DFT results

amorphous SiO2 slab bearing 4.1 OH per square nanometer of surface, band of the Si-O stretch of OH bonded to Si (mixed with the motion of the slab's own bonds; symmetric Si-O stretch of OH bonded to Si; the lower in wavenumber of 2 such; one mode per cell) at the reacting site after the step O-H* + SiMe3Cl → O-SiMe3* + HCl, simulation cell of 1.5 nm²
functional: PBEsol
remark: not checked against measurements; one small patch, and a learned potential made the glass; the product may have lower forms
infrared intensity per cell for polarization perpendicular to the surface: 12 km/mol

titanium mononitride (#225), close-packed B-type step (triangular microfacet) on the N-terminated (111) surface, unreconstructed single-layer step, vicinal (221) surface, terrace width 8.6 Å, most stable edge termination in PBEsol at mid-range chemical potentials, lowest-coordinated atom 3-fold N, deficit of 0.67 N atoms per period relative to bulk plus terraces
functional: RPBE on rescaled PBEsol geometries
remark: the same calculation in r2SCAN+rVV10 missed its lab check; the unreconstructed terrace may be unstable against steps
step formation energy per period at chemical potentials midway between the elemental limits: -475 meV
step line energy at the midpoint of the chemical potential range bounded by the pure elements: -157.0 meV/Å
E_step per period (Ti-rich, μ_Ti = μ of pure Ti): -1498 meV
E_step per period (N-rich, μ_N = μ of pure N): 548 meV

antiparallel bilayer SnSe2 sliding from AbC AcB to AbC BaC stacking, -2% in-plane biaxial strain, sites labeled bottom to top, uppercase for anions and lowercase for cations
functional: LDA
remark: the same calculation in r2SCAN+rVV10 missed its lab check
domain wall width w_shear (FK model): 3.01 nm

B in place of one Si atom 4.5 Å below the Si-terminated hexagonal MoSi2(10-11) surface
functional: RPBE on rescaled rev-vdW-DF2 geometries
remark: the same calculation in rev-vdW-DF2 missed its lab check on pure metals
substitutional incorporation energy (B source: gaseous BH3 minus 3/2 H2, Si sink: crystalline Si): 0.62 eV